Simulation summary

PBE gives Lu3PbS4 [Pm-3m, no. 221] (using the Lu3ScS4 cell parameters) an average nearest-neighbor distance of 2.675 angstrom and a mean Pb-site bond distance (CN = 6) of 2.675 angstrom.
r2SCAN gives ordered Sc0.5In0.5N [C2/m, no. 12] ((001)-plane biaxial strain: +4.5%, cell clamped out of plane) an average nearest-neighbor distance of 2.307 angstrom, a shortest In–neighbor distance in the first coordination shell of 2.306 angstrom and a d_max from In to its first coordination shell of 2.446 angstrom.
r2SCAN predicts that bcc columbium has a DOS within ~0.2 eV of EF of 1.456 states/eV per atom and an average Fermi velocity of 5.837 10⁵ m/s.
PBE predicts that olivine lithium manganese(II) phosphate (+1.2% biaxial strain parallel to (001)) has a d_max from P to its first coordination shell of 1.574 angstrom and a (001) out-of-plane strain of -0.675 %.
PBE gives InNaO [P4/mmm, no. 123] (+2.25% biaxial strain parallel to (110)) a DOS within ~0.2 eV of EF of 0.229 states/eV per atom, a strain energy of 6.790 meV/atom and an average in-plane normal stress (+ tensile, − compressive) of 2.756 GPa.
r2SCAN predicts that Ta4VCN4 [Cm, no. 8] ([001] axis strained uniaxially by +1.5%) has a DOS within ~0.2 eV of EF of 0.382 states/eV per atom, a strain energy of 3.478 meV/atom and a uniaxial stress (tension positive) of 7.282 GPa.
PBEsol predicts that NaLiSnMoO6 [R3] (remark: without LO-TO splitting) has a maximum zone-center phonon frequency (no LO-TO splitting) of 850 cm-1.
PBE predicts that Zr4ZnGeC2 [P-6m2, no. 187] has a calculated band-gap energy of 0.0 eV.
PBE+D3(BJ) predicts that WMoTa2S8 [P3m1, no. 156] (external pressure of 1 GPa) has a volume change of -1.836 %.
PET-OMAD-S (machine-learned potential) predicts that PtAu3Sn4 [P2/m, no. 10] has a frequency of the lowest Γ-point optical mode (negative values denote imaginary frequencies) of 41.23 cm-1.
PBEsol gives Ir2NiRhAl8 [C222, no. 21] an average volume per atom of 15 A^3/atom.
PBE predicts that RuWMo2 [Fm-3m, no. 225] has a C44 of 102.5 GPa, a ħω_p (directional average) of 7.101 eV, a direction-averaged ρλ of 5.095 10⁻¹⁶ Ω m², a polycrystalline Poisson's ratio ν (Hill average) of 0.358, a longitudinal acoustic velocity (polycrystalline average) of 5.518 km/s and a transverse acoustic velocity vT in polycrystalline form of 2.598 km/s.
LDA gives CdSnGe2O4 [P4mm, no. 99] (remark: doubtful: the gap is so narrow that the bands may be crossed or inverted) a calculated band-gap energy of 0.0 eV.
MACE-MPA-0 (machine-learned potential) predicts that MgNd2Cu2 [P4/mbm, no. 127] (-0.8% biaxial strain parallel to (001)) has a strain energy of 0.500 meV/atom and an average in-plane normal stress (+ tensile, − compressive) of -0.419 GPa.
PBE predicts that ordered Ge0.5Si0.5O2 [P2_1, no. 4] (external pressure of 12 GPa) has a mh* (harmonic average over directions) of 1.583 m_e.
PET-OMAD-S (machine-learned potential) predicts that palmierite-type Ba3Nb2O8 [R-3m] (+3.6% shear strain between [0001] and [1-100]) has a strain energy of 1.355 meV/atom and a shear stress τ of 0.686 GPa.